{"formula": "In2O3 in the amorphous phase", "case": "O atom (bonded to 4 In; 3.69 Å from the defect) at interstitial H (charge -1; as H on metal; nearest metals In at 1.8 Å, In at 2.0 Å, In at 2.2 Å, In at 3.0 Å and In at 3.4 Å)", "xc": "r2SCAN", "remark": "such values missed their lab check; a learned potential made the glass; usually not the lowest form at this charge; includes a lasting rearrangement of the glass", "quadrupole coupling C_Q of ¹⁷O [MHz]": 1.40, "field-gradient asymmetry η": 0.68}
{"formula": "gas-phase reaction SeMe(OtBu) → SeMe + OtBu", "xc": "a collision-limit estimate on CCSD(T)//PBE0-D3(BJ)", "remark": "not checked against measurements", "log10 of an upper bound on the high-pressure rate constant in s⁻¹ (200 °C)": -6.8, "log10 of an upper bound on the high-pressure rate constant in s⁻¹ (300 °C)": -2.4, "log10 of an upper bound on the high-pressure rate constant in s⁻¹ (400 °C)": 0.8}